{"compound": "α-Al2O3", "space_group": "R-3c", "system": "interstitial Ar", "method": "HSE06 hybrid DFT", "remark": "the guest may have taken a host atom's site; this charge state isn't settled", "nearest-neighbour distance dNN of Ar (neighbour: Al), charge +4 [Å]": 2.19, "nearest-neighbour distance dNN of Ar (neighbour: Al), charge +2 [Å]": 2.21}
{"compound": "CuAu-ordered Ga0.5Al0.5As", "space_group": "P-4m2, tetragonal", "system": "Ar at an interstitial site (Ar_i), alloy with an ordered atomic arrangement", "method": "DD-RSH-CAM", "nearest-neighbour distance dNN of Ar (neighbour: Al), charge 0 [Å]": 2.55}